Computed values

When CoZnSi (space group P21/m) is calculated with PBEsol, the DOS within ~0.2 eV of EF is 0.448 states/eV per atom, the G_Hill is 69.54 GPa, the polycrystalline Young's modulus (Hill) is 178.1 GPa, the free-carrier plasma energy averaged over all directions is 3.841 eV, the direction-averaged ρλ is 14.72 10⁻¹⁶ Ω m² and the Poisson's ratio from the Hill-averaged bulk and shear moduli is 0.280.
We ran LDA on Al3AuRu2 (space group Cmmm) and found that its DOS within ~0.2 eV of EF is 0.207 states/eV per atom.
When Ru2TaMg (space group P4/mmm) is calculated with LDA, the DOS within ~0.2 eV of EF is 0.529 states/eV per atom and the ⟨vF⟩ is 4.879 10⁵ m/s.
We ran WC on InCa3O (space group Pm-3m) and found that its DOS within ~0.2 eV of EF is 0.723 states/eV per atom.
When moncheite (platinum ditelluride) (uniaxial strain ∥ [11-20]: -1%) is calculated with HSE06, the DOS within ~0.2 eV of EF is 0.311 states/eV per atom, the ⟨vF⟩ is 5.353 10⁵ m/s, the strain energy is 0.953 meV per atom and the uniaxial stress (tension positive) is -1.171 GPa.
When YTaAs (space group I4/mmm) is calculated with HSE06 (remark: doubtful: the k-mesh, or the interpolation on it, may be too coarse), the DOS within ~0.2 eV of EF is 0.498 states/eV per atom.
We ran PBEsol on PdRuSc2 (space group Fm-3m) and found that its DOS within ~0.2 eV of EF is 0.372 states/eV per atom, its ⟨vF⟩ is 4.896 10⁵ m/s, its free-carrier plasma energy averaged over all directions is 4.254 eV and its direction-averaged ρλ is 16.44 10⁻¹⁶ Ω m².
We ran r2SCAN on InSc2LaN (space group P4/mmm) and found that its DOS within ~0.2 eV of EF is 0.535 states/eV per atom, its free-carrier plasma energy averaged over all directions is 2.782 eV, its ab-plane unscreened plasma frequency is 2.825 eV, its Drude ħω_p (c-axis component) is 2.693 eV, its direction-averaged ρλ is 22.15 10⁻¹⁶ Ω m² and its basal-plane resistivity scaling figure of merit (ρ0λ) is 21.34 10⁻¹⁶ Ω m².
We ran OFR2 on RuW3 (space group Fm-3m) (cell parameters taken from Nb3Ru) and found that its DOS within ~0.2 eV of EF is 1.186 states/eV per atom and its ⟨vF⟩ is 3.657 10⁵ m/s.
When Al5Rh4Ir (space group P4/m) is calculated with PBEsol, the DOS within ~0.2 eV of EF is 0.288 states/eV per atom, the G_Hill is 110.2 GPa, the polycrystalline Young's modulus (Hill) is 283.2 GPa, the C11 is 362.0 GPa, the C12 is 135.9 GPa and the C13 is 159.8 GPa.
We ran WC on Hf2PtNi (space group Amm2) and found that its DOS within ~0.2 eV of EF is 0.588 states/eV per atom and its ⟨vF⟩ is 3.604 10⁵ m/s.
When Al2PtIr (space group P4/mmm) is calculated with optPBE-vdW, the DOS within ~0.2 eV of EF is 0.226 states/eV per atom, the ⟨vF⟩ is 9.448 10⁵ m/s, the G_Hill is 87.70 GPa, the polycrystalline Young's modulus (Hill) is 230.1 GPa, the C11 is 303.5 GPa and the C12 is 154.9 GPa.
When CsCl-type ruthenium monosilicide (uniaxial strain ∥ [111]: -3.6%) is calculated with vdW-DF-cx, the DOS within ~0.2 eV of EF is 0.098 states/eV per atom, the strain energy is 13.00 meV per atom and the uniaxial stress (tension positive) is -10.18 GPa.
We ran PBEsol+SOC on InAg2CaS4 (space group I-42m) and found that its DOS within ~0.2 eV of EF is 0.166 states/eV per atom.
When SnInSb (space group P3m1) (uniaxial strain ∥ [0001]: -0.75%) is calculated with PBEsol, the DOS within ~0.2 eV of EF is 0.406 states/eV per atom.
We ran SG4 on In2Ga (space group C2/m) (on the lattice of In2Sn) (remark: doubtful) and found that its DOS within ~0.2 eV of EF is 0.479 states/eV per atom.
We ran r2SCAN on InZnTiHf (space group P4mm) and found that its DOS within ~0.2 eV of EF is 0.945 states/eV per atom and its ⟨vF⟩ is 2.647 10⁵ m/s.
When GaCa3N3 (space group P4/mmm) is calculated with rev-vdW-DF2, the DOS within ~0.2 eV of EF is 0.237 states/eV per atom, the G_Hill is 46.01 GPa, the polycrystalline Young's modulus (Hill) is 114.5 GPa, the C11 is 139.9 GPa, the C12 is 33.74 GPa and the C13 is 44.31 GPa.
We ran LDA on Zn3Al (space group R-3m) ((0001) biaxial strain, ε = -3%) and found that its DOS within ~0.2 eV of EF is 0.290 states/eV per atom and its ⟨vF⟩ is 13.96 10⁵ m/s.
When NbHfGe2 (space group Imm2) is calculated with HSE06, the DOS within ~0.2 eV of EF is 0.485 states/eV per atom and the ⟨vF⟩ is 3.489 10⁵ m/s.
We ran PBEsol on NbNi3 (space group Pm-3m) and found that its DOS within ~0.2 eV of EF is 1.901 states/eV per atom, its ⟨vF⟩ is 1.566 10⁵ m/s, its spin polarisation of the electronic states near the Fermi level is 17.72 % and its largest atomic spin magnetic moment is 0.161 μ_B.
We ran MS0 on Ru3Nb (space group P6_3/mmc) (cell parameters taken from WRu3) and found that its DOS within ~0.2 eV of EF is 1.316 states/eV per atom.
We ran mBEEF on MoTa2Si6 (space group C222) and found that its DOS within ~0.2 eV of EF is 0.288 states/eV per atom.
We ran r2SCAN on V3Ag (space group Pm-3n) and found that its DOS within ~0.2 eV of EF is 1.005 states/eV per atom, its spin polarisation of the electronic states near the Fermi level is 26.35 % and its largest atomic spin magnetic moment is 0.568 μ_B.